Compound & Symmetry & Functional & Remark & Result \\
\hline
PbCdBr4 & I41/a & HSE06 & - & calculated VBM–CBM gap 4.24 eV \\
Ag₂Bi₅Sr₅ & C2/m, #12 & r2SCAN+rVV10 & - & bulk modulus B 38 GPa \\
Mg₂Na₂Ru₃Zr₄ & I4/mmm, #139 & r2SCAN & - & modulus of rigidity 28 GPa; E 72 GPa \\
NiAs-type TiSb & P63/mmc & r2SCAN+rVV10 & the magnetic order is undecided & maximum local magnetic moment 0.29 Bohr magnetons; saturation magnetisation μ_0M_s 0.00 T; magnitude of the spin polarization at the Fermi level 0.00 %; energy advantage of parallel spin alignment over the best alternative arrangement -2 meV per magnetic atom \\
Sb₂Se₃ & Pnma, #62 & the study of doping limits (r2SCAN+rVV10, against HSE06's band edges) & - & Fermi-level limit for hole doping, measured upward from the top of the valence band 0.09 eV; E_CBM − E_pin for n-type doping 0.33 eV \\
AuS₂Ta₁₄ & R3̄, #148 & r2SCAN & - & modulus of rigidity 96 GPa; E 251 GPa \\
K2Ba4C12H7 & P-3m1 & r2SCAN+rVV10 & - & heat of formation -0.30 eV atom⁻¹ \\
Ba₇IKO₁₆TeV₄ & Cm, #8 & r2SCAN & - & energy relative to competing phases 66 meV atom⁻¹ \\